At the GLLB-SC level, Pt2Ti2GeSi (R3m) shows a mean electron effective mass of 0.66 m_e.
According to r²SCAN+D3(BJ)-ATM, SrCaZr2N4 (P4mm) (remark: doubtful) has a mean electron effective mass of 0.37 m_e.